Q: What does GGA-PBEsol give for CoAl5 (I4/mcm)?
A: The modulus of rigidity is 51 GPa and the Young modulus is 132 GPa.

Task: estimate the r2SCAN+rVV10 result for Ba4HfSb4 (P-43n).
Answer: modulus of rigidity 16 GPa and Young modulus 41 GPa

Task: estimate the r²SCAN result for Y2In (P6_3/mmc).
Answer: modulus of rigidity 30 GPa and Young modulus 76 GPa

Q: What does r²SCAN give for GaRu2O6 (P321)?
A: The modulus of rigidity is 120 GPa and the Young modulus is 308 GPa.

Task: estimate the GGA-PBEsol result for Hf4InN (P2/m).
Answer: modulus of rigidity 66 GPa and Young modulus 170 GPa

Task: estimate the r²SCAN result for Mg3ZnS4 (P3m1).
Answer: modulus of rigidity 23 GPa and Young modulus 62 GPa

Task: estimate the r²SCAN result for La2(SO4)3 (R-3c).
Answer: modulus of rigidity 11 GPa and Young modulus 30 GPa

Q: What does r²SCAN give for Ag8V7MoF48 (P-1)?
A: The modulus of rigidity is 7 GPa and the Young modulus is 18 GPa.